DFT results

compound  space group  case  functional  remark  result
CH3F* dissociation to CH3* and F* on NiSi(010) with mixed Ni/Si termination (indexed with b < a < c)  -  -  rev-vdW-DF2  this method missed its lab check; a structure isn't fully relaxed  forward activation barrier from the adsorbed reactant 0.53 eV; transition-state energy relative to the gas-phase reactant 0.33 eV
ordered AlSb0.5As0.5  P-4m2  substitutional Cd impurity at the Al site (Cd_Al), atomically ordered alloy  DD-RSH-CAM  spin-orbit coupling matters here, and is left out; not converged with the cell's size; may be too deep; a less sure level; this method missed its lab check  (0/-) acceptor level above the valence band 0.47 eV; (0/-) acceptor level below the conduction band 0.96 eV
aqueous-phase HF attack cleaving the B–O linkage of a B(OH)2-OSi(OH)3 cluster representing borosilicate glass  -  associative pathway, 2 additional explicit waters, etchant concentration 1 mol/L  B3LYP-D4/C-PCM  this method missed its lab check  Gibbs energy change at 25 °C on going from the structure at the foot of the ωB97M-V barrier to the one at its top 54.5 kJ mol⁻¹
α-cristobalite SiO2(101) with 4.9 single silanols per nm²  -  band of the antisymmetric Ir-C stretch of CH bonded to two C and Ir (mixed with the skeletal bend at CH bonded to two C and Ir; rock of CH2 bonded to two C; the higher in wavenumber of 2 such; 2 modes per cell) at the reacting site after the step O-H* + Ir(EtCp)(cod) → O-Ir(cod)* + EtCpH (cod = 1,5-cyclooctadiene), 1.6 nm² cell  r2SCAN+rVV10  such values missed their lab check in r2SCAN+rVV10; the product may have lower forms  harmonic band position averaged over modes with intensities as weights 512 cm-1; harmonic wavenumber after deuteration (H → D) 459 cm-1
the gas-phase ligand exchange SiH(CH3)2(N(CH3)2) + AlH3 → SiH2(CH3)(N(CH3)2) + AlH2(CH3)  -  -  r2SCAN-D4//ωB97X-D3(BJ)  not checked against measurements  enthalpic barrier at 298 K from infinitely separated reactants along the singlet reaction path 36.7 kJ mol⁻¹
C54-type TiSi2(001), clean and reconstructed, after I adsorption at 11.5 nm⁻²  -  reaction HI(g) → I(surface) + 1/2 H2(g), simulation cell with a 1.57 nm² cross-section parallel to the surface  r2SCAN+rVV10  not checked against measurements; a rebuilt layer, which a real surface needn't reach  average ΔE of reaction over the coverage range from zero to the present coverage -1.23 eV
substrate-free Hf0.5Zr0.5O2 film with a thickness of 6 cation layers, cut parallel to the (100) plane of the polar Pca21 crystal  -  polar axis c, Hf and Zr in alternate planes, 1×2 cell, bare, doped with 1 Y for Hf and 1 interstitial H per 51 Å² cell, dopants in the middle layers  one-shot HSE06 on r2SCAN+rVV10 orbitals and geometries  not checked against measurements; the doped film is only metastable  solution energy, taking up bixbyite Y2O3 and H2O and giving off monoclinic HfO2 0.338 eV per Y
GeO2 on Ge(001)  -  O atom (bonded to 2 Ge at 1.75 to 1.78 Å with an angle of 135°; 3.6 Å from the defect's centre; 0.8 Å into the amorphous GeO2 from the interface) at a Ge dangling bond (backed by three Ge) (charge -1; 1.3 Å into the Ge from the interface) in a stack  HSE  one small model of the interface  oxygen partial atomic charge (IAO scheme, ground state) -0.83 e
adsorbate-free 4H-SiC(11-20) surface  -  C atom (in CH3; bonded to 3 H, and to Si of the surface) of reacted SiMe3Cl (split into C2H6ClSi (on C and Si) and CH3 (on Si)), adsorbed at a surface density of 0.93 × 10¹⁴ per cm²  r2SCAN ΔSCF on r2SCAN+rVV10 geometries  not checked against measurements; other products may be lower  C 1s binding energy shift relative to C bonded to 3 H and one Si in gas-phase SiMe3Cl -1.35 eV; initial-state C 1s chemical shift relative to C bonded to 3 H and Si in gaseous chlorotrimethylsilane (SiMe3Cl) 0.44 eV; ΔEFS(C 1s) relative to C bonded to 3 H and Si in gaseous SiMe3Cl -1.79 eV
6-atom Pt cluster on β-Si3N4(10-10) with 4.5 NH2 and 4.5 NH per nm²  -  most stable structure located, not reacted with the substrate  r2SCAN+rVV10  this method missed its lab check; an atom lies within the surface; a lower flat form between the capping groups may have been missed; rests on an intact structure that is metastable against reacting with the surface; the flat form isn't level  Eb/n relative to isolated adatoms (positive = attractive) 1.61 eV
an O vacancy in a stack of amorphous Al2O3 between TiN(001) electrodes  -  8.7 Å from the electrode's outer plane at interface 2, in the amorphous Al2O3, at a site bonded to 3 Al, 8.6×10¹³ per cm²  LAK  one site in one model; not checked against measurements  electrode scavenging energy for this O, substituting an interior N that is pushed to or towards the interface, negative if favorable 6.22 eV
amorphous ternary oxide containing gallium and zinc in a mole ratio of 1 to 2  -  O atom (bonded to 1 Ga and 3 Zn; 3.68 Å from the defect) at interstitial H (charge -1; as a hydroxyl; nearest metals Zn at 2.3 Å, Zn at 2.4 Å, Zn at 2.6 Å, Zn at 2.7 Å and Ga at 3.0 Å)  LAK on r2SCAN geometries  such values missed their lab check; a learned potential made the glass; metals trap two of the electrons, and in HSE06 such forms are almost never as stable as charge +1; includes a lasting rearrangement of the glass  ¹⁷O QCC (C_Q) -3.05 MHz